DFT results

When the (C_O–Ga_In) defect complex in cubic indium oxide (most stable geometry for each charge state) is calculated with HSE06 hybrid DFT (remark: not checked against measurements), the lowest principal value of the elastic dipole tensor for q = +4, EF = E_VBM (positive = expansive) is 12.9 eV, the intermediate principal value of the elastic dipole tensor (positive = expansive) for charge state +4, Fermi level at the VBM is 16.7 eV and the highest principal component of the elastic dipole tensor, P_max (charge state +4, Fermi level at the valence band maximum, positive for expansion of the host) is 26.6 eV.

When the (Ca_Al–Ge_Al) defect complex in 2H-aluminum nitride (most stable geometry for each charge state) is calculated with r2SCAN meta-GGA (remark: not checked against measurements), the lowest principal value of the elastic dipole tensor for q = +1, EF = E_VBM (positive = expansive) is 13.7 eV, the intermediate principal value of the elastic dipole tensor (positive = expansive) for charge state +1, Fermi level at the VBM is 15.1 eV and the highest principal component of the elastic dipole tensor, P_max (charge state +1, Fermi level at the valence band maximum, positive for expansion of the host) is 20.3 eV.

We ran r2SCAN meta-GGA on the (Zn_Si–Co_i) defect complex in diamond cubic silicon (most stable geometry for each charge state) and found that its lowest principal value of the elastic dipole tensor for q = -1, EF = E_VBM (positive = expansive) is 0.3 eV, its intermediate principal value of the elastic dipole tensor (positive = expansive) for charge state -1, Fermi level at the VBM is 0.3 eV and its highest principal component of the elastic dipole tensor, P_max (charge state -1, Fermi level at the valence band maximum, positive for expansion of the host) is 3.3 eV.

We ran r2SCAN meta-GGA on interstitial Pd in zinc-blende GaAs (F-43m) (in the lowest form on its migration path) (remark: a rival form or path lies close; this method missed its lab check) and found that its lowest principal value of the force dipole tensor at defect charge q = 0 (positive when it dilates the crystal) is 6.1 eV, its P2 (q = 0), elastic dipole tensor eigenvalue with P1 ≤ P2 ≤ P3 (positive for expansion) is 7.3 eV and its elastic dipole tensor, max. principal value (q = 0, > 0 for expansion) is 7.3 eV.

We ran HSE06 hybrid DFT on the (C_O–Ca_Ga) defect complex in beta-gallium oxide (No. 12) (most stable geometry for each charge state) (remark: the pair may not be bound; the supercell may bias an open shell's anisotropy; not checked against measurements) and found that its lowest principal value of the elastic dipole tensor for q = -2, EF = E_VBM (positive = expansive) is 22.8 eV, its intermediate principal value of the elastic dipole tensor (positive = expansive) for charge state -2, Fermi level at the VBM is 25.7 eV and its highest principal component of the elastic dipole tensor, P_max (charge state -2, Fermi level at the valence band maximum, positive for expansion of the host) is 27.0 eV.

We ran DFT (PBEsol) on Ge_i in m-zirconia (ground-state configuration along the migration path) (remark: a rival form or path lies close; not checked against measurements) and found that its lowest principal value of the force dipole tensor at defect charge q = 0 (positive when it dilates the crystal) is 7.9 eV, its P2 (q = 0), elastic dipole tensor eigenvalue with P1 ≤ P2 ≤ P3 (positive for expansion) is 16.6 eV and its elastic dipole tensor, max. principal value (q = 0, > 0 for expansion) is 22.7 eV.

When Al on Si's site next to interstitial H in HfSiO4 (I41/amd) (in its lowest form at each charge) is calculated with DD-r2SCAN (remark: the pair may not be bound; not checked against measurements), the lowest principal value of the elastic dipole tensor for q = -2, EF = E_VBM (positive = expansive) is 6.8 eV, the intermediate principal value of the elastic dipole tensor (positive = expansive) for charge state -2, Fermi level at the VBM is 11.0 eV and the highest principal component of the elastic dipole tensor, P_max (charge state -2, Fermi level at the valence band maximum, positive for expansion of the host) is 28.1 eV.

We ran DD-r2SCAN on the (C_Si–Sc_Si) defect complex in 4H-silicon carbide (No. 186) (most stable geometry for each charge state) (remark: not checked against measurements) and found that its lowest principal value of the force dipole tensor at defect charge q = 0 (positive when it dilates the crystal) is -2.5 eV, its P2 (q = 0), elastic dipole tensor eigenvalue with P1 ≤ P2 ≤ P3 (positive for expansion) is 2.5 eV and its elastic dipole tensor, max. principal value (q = 0, > 0 for expansion) is 19.7 eV.